Compound & Case & Theory & Remark & Result \\
\hline
corundum (Al₂O₃) & Ga-on-Al substitution next to a La-on-Al substitution, charge-state-specific ground-state geometry & r²SCAN & the supercell may bias an open shell's anisotropy; not checked against measurements & slope of the formation energy with tensile biaxial strain in the (001) plane (charge +1, Fermi level at the valence band top) -573 meV/%; slope of the formation energy with tensile strain under uniaxial stress along [100] (charge +1, Fermi level at the valence band top, minimum over orientations) -219 meV/%; slope of the formation energy with tensile strain under uniaxial stress along [100] (charge +1, Fermi level at the valence band top, maximum over orientations) -183 meV/% \\
hafnon (HfSiO₄) & Y-on-Hf substitution next to interstitial H, charge-state-specific ground-state geometry & HSE06 & the supercell may bias an open shell's anisotropy; not checked against measurements & slope of the formation energy with tensile biaxial strain in the (001) plane (charge +1, Fermi level at the valence band top) -194 meV/%; slope of the formation energy with tensile strain under uniaxial stress along [100] (charge +1, Fermi level at the valence band top, minimum over orientations) -112 meV/%; slope of the formation energy with tensile strain under uniaxial stress along [100] (charge +1, Fermi level at the valence band top, maximum over orientations) -73 meV/% \\
hexagonal La₂O₃ & Zr-on-La substitution next to an O interstitial, charge-state-specific ground-state geometry & r²SCAN & the supercell may bias an open shell's anisotropy; not checked against measurements & slope of the formation energy with tensile biaxial strain in the (001) plane (charge +2, Fermi level at the valence band top) 95 meV/%; slope of the formation energy with tensile strain under uniaxial stress along [100] (charge +2, Fermi level at the valence band top, minimum over orientations) -33 meV/%; slope of the formation energy with tensile strain under uniaxial stress along [100] (charge +2, Fermi level at the valence band top, maximum over orientations) 70 meV/% \\
monoclinic HfO₂ & C-on-O substitution next to a Ta-on-Hf substitution, charge-state-specific ground-state geometry & DD-r²SCAN & the supercell may bias an open shell's anisotropy; not checked against measurements & slope of the formation energy with tensile biaxial strain in the (001) plane (charge -2, Fermi level at the valence band top) -100 meV/%; slope of the formation energy with tensile strain under uniaxial stress along [100] (charge -2, Fermi level at the valence band top) -137 meV/% \\